crystal & case & functional & remark & ΔE_seg (reference: solute at its most stable site in bulk Rh, negative = favourable) [eV] \\
\hline
fcc Rh asymmetric Σ75 grain boundary (3 -4 0)/(2 -11 10) (52.2°) with interstitial O & site ranked 116 of 164 from the most stable by a learned potential, 0.92 solute atoms per nm² & PBEsol & not checked against measurements & -0.44 \\